Simulation summary

mBEEF gives monoclinic Fe₂CoNi₅ in P2/m (remark: doubtful: it includes the strain energy of another functional's geometry) an enthalpy of mixing ΔH_mix from the P2/m end members Co₃Ni₅ and Fe₃Ni₅ of -36.90 meV atom⁻¹.